DFT results

At the transition-state theory on optB88-vdW//r²SCAN+rVV10 (no better than guessing on published processes) level, the initial uptake of HfCl4 with no inhibitor on bare Cu(111) versus β-Si3N4(0001) with 6.0 Si-H and 6.0 NH per nm² (precursor pressure at the surface 10 Pa) (remark: r2SCAN+rVV10 missed its lab check on sticking probabilities; first steps on ideal surfaces, not a film's selectivity; the limits are for a further step that takes 1 s or no time; this approach missed its lab check on selectivity; uptake on H-terminated Si3N4 may be too low) shows a lower limit of log10 of the uptake rate on Cu(111) over that on H-terminated Si3N4 (150 °C) of 9.0, a lower limit of log10 of the uptake rate on Cu(111) over that on H-terminated Si3N4 (250 °C) of 5.2, a lower limit of log10 of the uptake rate on Cu(111) over that on H-terminated Si3N4 (350 °C) of 2.6, a upper limit of log10 of the uptake rate on Cu(111) over that on H-terminated Si3N4 (150 °C) of 23.6, a upper limit of log10 of the uptake rate on Cu(111) over that on H-terminated Si3N4 (250 °C) of 20.1 and a upper limit of log10 of the uptake rate on Cu(111) over that on H-terminated Si3N4 (350 °C) of 17.6.